Simulation summary

With TASK, we obtain for a regular silicon-silicon bond near the interface of SiO2 on Si0.75Ge0.25(001) biaxially strained to match silicon (distance from interface 1 into the Si0.75Ge0.25: 1.5 Å) (remark: one site in one model; one charge is only metastable; the same calculation in HSE06 missed its lab check) a Fermi level position above the Si0.75Ge0.25 VBM where the stable charge state changes between +2 and 0 of -1.26 eV.